DFT results

We ran MS2 on Sr2ZrRuO6 (P4/mcc) (remark: doubtful: it includes the strain energy of another functional's geometry) and found that its energy relative to the I4/m order is 20.40 meV/atom. When tetragonal Sr2HfZrO6 (No. 127) is calculated with GGA-PBEsol, the energy relative to the I4/m order is 0.117 meV/atom.